Calculated properties

Crystal	Space group	System	Functional	Remark	Result
a-MoO3 with 4.1 OH/nm² (Mo native oxide model)	-	reaction [C4H9O3P]H* + HfCl4 → [C4H9O3P]HfCl3* + HCl at a full inhibitor layer of butylphosphonic acid (bound by BuPO3H2 + OH* → PC4H10O3* + H2O; 3.4 per nm²), less one molecule per cell,, 1.46 nm² cell, gas at 10 Pa	transition-state theory on optB88-vdW//r2SCAN+rVV10	not checked against measurements; a structure isn't fully relaxed; from a constrained structure, not a true saddle; one patch of a glass that a learned potential made; the reference layer relaxed to a lower form; with estimated vibrations	log10 of the rate constant from the adsorbed state in s⁻¹ at 250 °C 7.2
single V atom on freestanding pristine monolayer HfSe2 in the 1T phase	-	at the transition state for passing through	r2SCAN+rVV10	-	deformation energy, E_def, of the 2D sheet 3.87 eV
amorphous SiO2 surface bearing 4.1 OH groups per nm²	-	reaction O-H* + HfI4 → O-HfI3* + HI at a full inhibitor layer of trimethoxy(propyl)silane (bound by Si(nPr)(OMe)3 + H* → SiC5H13O2* + CH4O; 2.8 per nm²), 1.45 nm² cell, gas at 10 Pa	transition-state theory on HSE06-D3(BJ)//r2SCAN+rVV10	not checked against measurements; one patch of a glass that a learned potential made; the slab has a lower form; with estimated vibrations	Arrhenius parameter E_a for the rate constant from the adsorbed state at 250 °C 1.61 eV; log10 of the rate constant from the adsorbed state in s⁻¹ at 250 °C -2.5; base-10 logarithm of the reverse rate coefficient in s⁻¹ at 250 °C 12.5; log10 of the reactive sticking coefficient at 250 °C -14.8
clean p(2×2)-reconstructed Si(100) surface with asymmetric (buckled) dimers after uptake of 1.7 HCl/nm²	-	1.18 nm² cell	r2SCAN+rVV10	this method missed its lab check on level shifts	change in vacuum level on surface modification, aligned to the potential in the slab interior 0.15 eV
amorphous Al2O3 bearing 7.2 OH groups per square nanometer	-	N atom (bonded to H and 2 C) of intact adsorbed imidazole, coverage 0.90 per nm²	HSE06 ΔSCF on r2SCAN+rVV10 geometries	not checked against measurements; one small patch, and a learned potential made the glass; the surface is metastable, as it has a lower form	core-level N 1s binding-energy shift (relative to N bonded to H and 2 C in gaseous imidazole) 0.71 eV
osmium monosilicide	Pm-3m	randomly distributed Os vacancies, 6.1 per 100 lattice sites, or 12% of the Os sites, atoms at rest, averaged over directions	r2SCAN + Kubo-Greenwood on PBEsol geometries	not checked against measurements; spin-orbit coupling, which is left out, would probably raise it	electrical resistivity in the T → 0 limit 42.4 uOhm cm; ρ_res/c (c = defect concentration) 6.9 μΩ cm per % of sites
antiperovskite Y3SnC	-	r2SCAN structure	LAK + Boltzmann transport with a constant relaxation time	the same calculation in r2SCAN missed its lab check on Hall coefficients for a constant mean free path	low-field ordinary Hall constant at 295 K (positive if hole-like) -5.75 ×10⁻¹⁰ m³/C
acetylacetone (enol) adsorbed on bare θ-TaN(0001), ending in Ta	-	coverage 1.12 per nm², intact	rev-vdW-DF2	the surface is metastable, as it has a lower form	shortest adsorbate–surface C–Ta distance 2.18 Å